Calculated properties

We ran r²SCAN on InAu$_{2}$Pr [Fm$\bar{3}$m] and found that its average net Bader charge per Pr atom is 1.63 e, its average net Bader charge per Au atom is -1.00 e and its average net Bader charge per In atom is 0.36 e.